Computed values

Task: estimate the r²SCAN ΔSCF on HSE06 geometries result for an O atom (bonded to 1 Si at 1.60 Å and 1 Ge at 1.76 Å with an angle of 149°; 0.4 Å into the amorphous SiO2 from the interface) in a stack of SiO2 on Ge(001) (remark: atoms' shifts narrowly missed their lab check; one small model of the interface).
Answer: O 1s binding energy shift relative to the average inside the amorphous SiO2 -1.18 eV

Q: What does r²SCAN ΔSCF give for an O atom (of a hydroxyl; neighbours Ga at 1.90 Å (which has 4 O), In at 2.61 Å (6 O); H at 0.984 Å; 0.98 Å from the defect) at interstitial H (charge +1; as a hydroxyl; nearest metals Ga at 2.4 Å, In at 2.6 Å, In at 2.7 Å, In at 2.8 Å and In at 3.1 Å) in amorphous In-Ga-Zn oxide (In:Ga:Zn = 2:1:3) (remark: a learned potential made the glass; without the cell's charged background, about 0.2 eV higher per unit of positive charge)?
A: The O 1s chemical shift in binding energy, referenced to the average of all O sites in the defect-free film is 1.42 eV.

Task: estimate the HSE06 ΔSCF on r²SCAN+rVV10 geometries result for an O atom (in C6H19N3OTa; bonded to H and Ta; accepting 2 H bonds from O, donating an H bond to O) of the adsorbed product of the step O-Ta(NMe2)4* + H2O → O-Ta(NMe2)3(OH)* + HNMe2 (earlier: Ta(NMe2)5 binds at O-H and loses NMe2 as HNMe2) on α-cristobalite SiO2(101) surface with 4.9 single silanol groups per nm² (surface concentration Γ = 0.61 nm⁻²) (remark: not checked against measurements; the product may have lower forms).
Answer: O 1s core-level shift with respect to O bound to 2 H atoms in gaseous H2O -3.08 eV

Q: What does r²SCAN ΔSCF give for an O atom (neighbours Ga at 1.84 Å (which has 4 O), Ga at 1.88 Å (4 O), In at 2.25 Å (4 O)) in low-density a-InGaZnO4 model with ρ = 4.75 g·cm⁻³ (non-defective cell, melt-quench realization 3) (remark: not checked against measurements; a learned potential made the glass)?
A: The O 1s chemical shift in binding energy, referenced to the average of all O sites in the defect-free film is 0.62 eV.

Task: estimate the r²SCAN ΔSCF result for an O atom (of a hydroxyl; neighbours In at 2.17 Å (which has 6 O), In at 2.29 Å (7 O), In at 2.31 Å (5 O); H at 0.979 Å; 0.98 Å from the defect) at interstitial H (charge -1; as a hydroxyl; nearest metals In at 2.4 Å, Ga at 2.5 Å, In at 2.5 Å, In at 2.7 Å and Ga at 3.0 Å) in amorphous In-Ga oxide (In:Ga = 1:1) (remark: a learned potential made the glass; metals trap two of the electrons, and in HSE06 such forms are almost never as stable as charge +1; includes a lasting rearrangement of the glass; without the cell's charged background, about 0.2 eV higher per unit of positive charge).
Answer: O 1s chemical shift in binding energy, referenced to the average of all O sites in the defect-free film 0.41 eV

Q: What does HSE06 ΔSCF on r²SCAN geometries give for an O atom (neighbours In at 2.07 Å (which has 5 O), In at 2.14 Å (6 O), In at 2.15 Å (5 O), In at 2.19 Å (6 O)) in amorphous In-Ga-Zn-O (In:Ga:Zn = 10:1:1) (non-defective cell, melt-quench realization 1) (remark: not checked against measurements; a learned potential made the glass)?
A: The O 1s chemical shift in binding energy, referenced to the average of all O sites in the defect-free film is -0.07 eV.

Q: What does HSE06 ΔSCF on r²SCAN geometries give for an O atom (neighbours Ga at 1.93 Å (which has 4 O), Zn at 1.96 Å (3 O), Zn at 1.97 Å (4 O), In at 2.25 Å (6 O); 2.26 Å from the defect) at an O vacancy (charge 0; the missing O was bonded to 2 In, 1 Ga and 1 Zn; nearest metals Zn at 1.8 Å, In at 1.8 Å, Ga at 2.3 Å, In at 2.6 Å and Zn at 3.3 Å) in amorphous In-Ga-Zn-O (In:Ga:Zn = 1:3:6) (remark: not checked against measurements; a learned potential made the glass; it may ionize in a larger cell)?
A: The O 1s chemical shift in binding energy, referenced to the average of all O sites in the defect-free film is -0.17 eV.

Task: estimate the r²SCAN ΔSCF result for an O atom (neighbours Ga at 1.81 Å (which has 4 O), In at 2.08 Å (6 O), In at 2.24 Å (5 O); 3.18 Å from the defect) at interstitial H (charge -1; as H on metal; nearest metals In at 1.7 Å, In at 3.1 Å, In at 3.3 Å, Ga at 3.6 Å and Zn at 3.7 Å) in amorphous In-Ga-Zn-O (In:Ga:Zn = 3:1:2) (remark: not checked against measurements; a learned potential made the glass; usually not the lowest form at this charge; without the cell's charged background, about 0.2 eV higher per unit of positive charge).
Answer: O 1s chemical shift in binding energy, referenced to the average of all O sites in the defect-free film -0.24 eV